MACE-MPA-0 (machine-learned potential) predicts that MoAg (Pm-3m) has a relative energy vs. the Cmmm polymorph of 461.4 meV per atom. PBE gives tetragonal perovskite SrRuO3 (I4/mcm) a cell parameter a of 5.554 angstrom, a cell parameter along the c axis of 8.031 angstrom, a crystallographic density D_x of 6.346 g/cm^3, an avg. NN distance r_NN of 2.113 angstrom, a distance from strontium to the closest atom in its first coordination shell of 2.569 angstrom and a d_max from Sr to its first coordination shell of 3.072 angstrom. Measurements on SrRuO3 (orthorhombic, Pnma) find a density of 6.484 g/cm³. PBE predicts that m-ZrO2 has a distance from oxygen to the closest atom in its first coordination shell of 2.052 angstrom and a d_max from O to its first coordination shell of 2.293 angstrom. PBEsol predicts that TaSiCSn (Pmm2) (at 5 GPa) has a density of electronic states g(E) within roughly 0.2 eV on either side of the Fermi level of 0.521 states/eV per atom and an average band velocity magnitude at E_F of 4.042 10⁵ m/s. rSCAN gives a sheet of PbSiAs2 a calculated min. direct gap of 0.722 eV. PBEsol predicts that TaFe2B4 (Immm) has a density of electronic states g(E) within roughly 0.2 eV on either side of the Fermi level of 0.561 states/eV per atom, a spin polarization around the Fermi energy of -55.98 % and a maximum local spin moment of 0.937 Bohr magnetons. PET-OMat-S (machine-learned potential) gives EuMnSb2 (I4/mmm) (remark: not the ground state) a mean atomic volume of 26.5 Å^3/atom. rev-vdW-DF2 gives Sn5MgO6 (P4mm) an electron effective mass of 0.40 m₀. PBEsol gives TiCrC2 (R-3m) (-0.8% biaxial strain in the (11-20) plane) a cell parameter a of 2.915 angstrom, a cell parameter along the c axis of 14.31 angstrom, a crystallographic density D_x of 5.823 g/cm^3, an avg. NN distance r_NN of 2.040 angstrom, a distance from carbon to the closest atom in its first coordination shell of 2.021 angstrom and a d_max from C to its first coordination shell of 2.109 angstrom. PBE predicts that M'-YTaO4 (P2/c) has an orientationally averaged effective hole mass (harmonic average) of 1.843 m₀. PBE gives ordered Cd0.25Zn0.75Se (P3m1) a mean atomic volume of 25.0 Å^3/atom. PET-MAD-S 1.6 (machine-learned potential) gives SrHfBi2Sb2 (Aem2) (+3% biaxial strain in the (100) plane) an energy relative to the unstrained structure of 16.46 meV per atom and a mean biaxial stress (tension positive) of 2.799 GPa. PBE+D3(BJ) predicts that Sn3S5Se (Cm) (+1.5% shear strain between [100] and [010]) (remark: doubtful: the k-points may have missed a band edge, or a crossing of bands) has a calculated bandgap of 1.03 eV. r2SCAN+D3(BJ) gives B2NP (P-6m2) (at 1 GPa) a mean atomic volume of 12.7 Å^3/atom. LAK gives Al2TaNbO8 (I-4) an electron effective mass of 3.27 m₀. rev-vdW-DF2 predicts that TiMoTe4 (P-6m2) has a formation energy per atom of -0.42 eV per atom. HSE06@PBE gives WMo3S5Se3 (Pm) (+3% uniaxial strain along [010], other dimensions held) a calculated bandgap of 1.22 eV. r2SCAN+rVV10 predicts that CrTaSe4 (Cmmm) has a density of electronic states g(E) within roughly 0.2 eV on either side of the Fermi level of 0.338 states/eV per atom, a spin polarization around the Fermi energy of 52.22 % and a maximum local spin moment of 2.967 Bohr magnetons. PW91 predicts that VSi5C6 (P-4m2) (at 10 GPa) has a density of electronic states g(E) within roughly 0.4 eV on either side of the Fermi level of 0.187 states/eV per atom. PET-MAD-S 1.6 (machine-learned potential) predicts that TiTa2NbN4 (R3m) (at 2 GPa) has a mean atomic volume of 10.4 Å^3/atom. PET-OMat-S (machine-learned potential) predicts that TiW3CN3 (P3m1) has a bulk modulus B_0 of 327 GPa. PBEsol+U predicts that Pb2TiMnO6 (Fm-3m) (remark: not the ground state; doubtful) has an electron effective mass of 0.48 m₀. LDA predicts that columbite-type CaNb2O6 (+0.75% biaxial strain in the (001) plane) (remark: doubtful) has an electron effective mass of 4.00 m₀. LDA gives Pd2AuHg (Fm-3m) a density of electronic states g(E) within roughly 0.2 eV on either side of the Fermi level of 0.295 states/eV per atom and an average band velocity magnitude at E_F of 8.102 10⁵ m/s.